Compound  Space group  Case  Theory  Remark  Wavenumber of the lowest-lying optical phonon at the Brillouin zone centre (negative if imaginary) [cm-1]
VGeSi  I4mm  -  SevenNet-0 (machine-learned potential)  -  111.4
niobium diselenide  -  atomically thin sheet, +2.4% biaxial strain in its plane  DFT-PBE  -  117.8
ScZnAlO4  R3m  -  PET-MAD-S 1.6 (machine-learned potential)  -  96.53
HfSi5N8  Pm  -  PET-OMat-S+D3(BJ) (machine-learned potential)  -  30.37
Sn3CO8  C2  -  MACE-MPA-0 (machine-learned potential)  -  65.12
Ge7Si  P3m1  -  GFN1-xTB (tight binding)  -  42.30
In2NP  P-4m2  -  MACE-MPA-0 (machine-learned potential)  -  77.80
rock-salt lithium chloride  Fm-3m  +2% biaxial strain in the (001) plane, other dimensions held  PBE+D3(BJ)  -  177.6
LuSc2N3  Immm  +2.4% uniaxial strain along [001]  DFT-PBE  -  150.4
LiO4I  I41/a  -  PBEsol+D3  -  55.36
SrCaSn2O6  P4/mmm  -  CHGNet 0.3.0 (machine-learned potential)  -  -200.6
HfPt3S8  C2/m  -  PBE+D3(BJ)  -  -62.40
In2PAs  P3m1  -0.5% uniaxial strain along [0001]  DFT (LDA)  -  43.08
Co2PdSi6  P-3m1  -  PET-OMat-S (machine-learned potential)  -  75.14
ZrO2  P42/nmc  +1.5% uniaxial strain along [001]  rigid-ion Morse (force field)  doubtful: this method may have relaxed the cell to another structure than the given one  420.5
CoPt2Ni2Si4  P3m1  -  SevenNet-0 (machine-learned potential)  -  45.82